Compound & Symmetry & Case & Theory & Result \\
\hline
IrAsI & - & sheet, -3% biaxial strain in its plane & LDA & DOS within ~0.2 eV of E_F 0.857 states/eV per atom; elastic strain energy 21.64 meV per atom; mean normal membrane stress (tension positive) -2.869 N/m \\
CuGa5Se8 & P-42m & - & PET-MAD-S 1.6 (machine-learned potential) & heat of formation -0.67 eV per atom \\